{"compound": "Li4ZnP2", "space_group": "#9", "method": "r2SCAN+rVV10", "density ρ [g/cm3]": 2.60, "energy relative to the most stable decomposition products [meV/atom]": 9, "cohesion energy [eV atom⁻¹]": 2.90}
{"compound": "HoCu3CrTi3O12", "space_group": "#13", "method": "r2SCAN+U", "density ρ [g/cm3]": 6.15, "energy relative to the most stable decomposition products [meV/atom]": 7}
{"compound": "Cu5Te4", "space_group": "#25", "method": "r²SCAN", "density ρ [g/cm3]": 6.71, "energy relative to the most stable decomposition products [meV/atom]": 8, "cohesion energy [eV atom⁻¹]": 3.25, "DOS at the Fermi level [per eV per atom]": 0.37}
{"compound": "Cs6K4Pd3Pt2C10", "space_group": "#1", "method": "r²SCAN", "density ρ [g/cm3]": 4.32, "energy relative to the most stable decomposition products [meV/atom]": 22, "cohesion energy [eV atom⁻¹]": 4.38}
{"compound": "CsBaSb", "space_group": "#62", "method": "r²SCAN", "density ρ [g/cm3]": 4.46, "energy relative to the most stable decomposition products [meV/atom]": -52, "cohesion energy [eV atom⁻¹]": 2.77}
{"compound": "TbScSe2", "space_group": "P-3m1", "method": "r²SCAN", "density ρ [g/cm3]": 6.67, "energy relative to the most stable decomposition products [meV/atom]": 55, "DOS at the Fermi level [per eV per atom]": 0.58}
{"compound": "K2Ti4O9", "space_group": "#11", "method": "r2SCAN+U", "density ρ [g/cm3]": 3.27, "energy relative to the most stable decomposition products [meV/atom]": 5}
{"compound": "K4PbGe3", "space_group": "#218", "method": "r²SCAN", "density ρ [g/cm3]": 3.46, "energy relative to the most stable decomposition products [meV/atom]": 13, "cohesion energy [eV atom⁻¹]": 2.53}
{"compound": "PtAu2Al6", "space_group": "#139", "method": "r²SCAN", "density ρ [g/cm3]": 7.80, "energy relative to the most stable decomposition products [meV/atom]": 2, "cohesion energy [eV atom⁻¹]": 4.43, "DOS at the Fermi level [per eV per atom]": 0.34}
{"compound": "RbWSbO6", "space_group": "#91", "method": "r²SCAN", "density ρ [g/cm3]": 5.98, "energy relative to the most stable decomposition products [meV/atom]": 7, "cohesion energy [eV atom⁻¹]": 5.22}
{"compound": "NaCaN4", "space_group": "#141", "method": "PBEsol", "density ρ [g/cm3]": 2.64, "energy relative to the most stable decomposition products [meV/atom]": 50, "DOS at the Fermi level [per eV per atom]": 0.47}
{"compound": "rock-salt InP", "method": "r²SCAN", "density ρ [g/cm3]": 5.83, "energy relative to the most stable decomposition products [meV/atom]": 280, "DOS at the Fermi level [per eV per atom]": 0.56, "experiment": "InP (cubic -43m, F-43m): density 4787 kg/m³"}
{"compound": "ordered BeTe0.5Se0.5", "space_group": "#122", "method": "r²SCAN", "density ρ [g/cm3]": 4.70, "energy relative to the most stable decomposition products [meV/atom]": 28, "cohesion energy [eV atom⁻¹]": 3.77}
{"compound": "PtSnSb2", "space_group": "#71", "method": "r2SCAN+rVV10", "density ρ [g/cm3]": 8.92, "energy relative to the most stable decomposition products [meV/atom]": 64, "cohesion energy [eV atom⁻¹]": 4.13, "DOS at the Fermi level [per eV per atom]": 0.32}
{"compound": "ordered Sn0.75Ge0.25", "space_group": "#5", "method": "r²SCAN", "density ρ [g/cm3]": 5.39, "energy relative to the most stable decomposition products [meV/atom]": 84}
{"compound": "NaW2N3", "space_group": "#166", "method": "r²SCAN", "density ρ [g/cm3]": 11.41, "cohesion energy [eV atom⁻¹]": 5.81, "DOS at the Fermi level [per eV per atom]": 0.20}
{"compound": "CdGe3Te4", "space_group": "#160", "method": "r²SCAN", "density ρ [g/cm3]": 6.19, "energy relative to the most stable decomposition products [meV/atom]": 62, "cohesion energy [eV atom⁻¹]": 2.85, "DOS at the Fermi level [per eV per atom]": 0.06}
{"compound": "Mg3Zr12N16", "space_group": "#166", "method": "r²SCAN", "density ρ [g/cm3]": 6.22, "energy relative to the most stable decomposition products [meV/atom]": 17, "cohesion energy [eV atom⁻¹]": 6.63, "DOS at the Fermi level [per eV per atom]": 0.15}
{"compound": "SrHoNiH5", "space_group": "P21/c", "method": "r²SCAN", "density ρ [g/cm3]": 5.40, "energy relative to the most stable decomposition products [meV/atom]": 11}
{"compound": "LiAl3", "space_group": "I4/mmm", "method": "r²SCAN", "density ρ [g/cm3]": 2.27, "energy relative to the most stable decomposition products [meV/atom]": 31, "cohesion energy [eV atom⁻¹]": 3.15, "DOS at the Fermi level [per eV per atom]": 0.31}
{"compound": "Y4As3Se", "space_group": "Pm-3m", "method": "r²SCAN", "density ρ [g/cm3]": 5.60, "energy relative to the most stable decomposition products [meV/atom]": 7, "cohesion energy [eV atom⁻¹]": 5.38, "DOS at the Fermi level [per eV per atom]": 0.21}
{"compound": "Cu2ZnGaTe4", "space_group": "I-42m", "method": "r2SCAN+rVV10", "density ρ [g/cm3]": 6.05, "energy relative to the most stable decomposition products [meV/atom]": 13, "cohesion energy [eV atom⁻¹]": 3.17, "DOS at the Fermi level [per eV per atom]": 0.45}
{"compound": "YCrMoO6", "space_group": "#1", "method": "r²SCAN", "density ρ [g/cm3]": 4.82, "cohesion energy [eV atom⁻¹]": 6.02}
{"compound": "Li2Th2Si3", "space_group": "#63", "method": "r²SCAN", "density ρ [g/cm3]": 6.75, "energy relative to the most stable decomposition products [meV/atom]": -5, "cohesion energy [eV atom⁻¹]": 4.74, "DOS at the Fermi level [per eV per atom]": 0.50}